First-principles data

r²SCAN+D3(BJ) predicts that neutral V_Sc (site 2 of 3) in scandium indium nitride (Sc3InN4) [No. 65] (32 atoms per supercell) (remark: doubtful: the moment doesn't fit the electron count, so bands are partly filled on this k-mesh) has a total magnetization of the cell of 2.699 μB and a largest local magnetic moment (spin contribution) of 0.355 μB.

LAK predicts that Cd_Cr in TaCr2 intermetallic [No. 227] (sublattice concentration 1/16) has a N(E) within ~0.4 eV of EF of 0.733 states/eV per atom.

optB88-vdW predicts that the (11-20) surface of Sc2SnN [R-3m] (9.8 Å film) has a N(E) within ~0.2 eV of EF of 0.519 states/eV per atom.

In the lab, bulk Ti7Nb3 (phase not stated) shows a band gap of 0 eV (a metal, no gap). PBEsol gives the (100) surface plane of Ti7Nb3 intermetallic [No. 12] (thickness t = 13.0 Å) a theoretical E_gap of 0.00 eV.